NiNa2Se2 (space group C2/m) | r2SCAN+rVV10 | ΔHf: -0.8 eV per atom
FeNiBO4 (space group Pnma) | DFT (r2SCAN) | ΔHf: -1.9 eV per atom